Task: estimate the ωB97X-D3(BJ) result for the gas-phase ligand exchange TiHCpCl2 + AlH3 → TiH2CpCl + AlH2Cl.
Answer: length of the newly formed Ti–H bond in the first product 1.68 angstrom, Mayer bond index for the Ti-H bond formed in the first product 0.94, Ti Hirshfeld charge (first product) 0.34 e, length of the newly formed Al–Cl bond in the second product 2.10 angstrom, Mayer bond index for the Al-Cl bond formed in the second product 1.18 and Hirshfeld partial charge q(Al) in the second product 0.52 e